{"formula": "CoCu3", "sg": "Cmmm", "xc": "PBEsol", "net spin moment [μB per atom]": 0.32}
{"formula": "NbSn2Se6", "sg": "C2/m", "xc": "rev-vdW-DF2", "theoretical band gap [eV]": 0.00}